First-principles data

Q: What does r2SCAN give for TlTi2F7 in I4/mmm?
A: The highest vibration at Γ, without the longitudinal shift is 757 cm⁻¹.

Q: What does r2SCAN give for MoPO4 in Cmcm?
A: The highest vibration at Γ, without the longitudinal shift is 1182 cm⁻¹.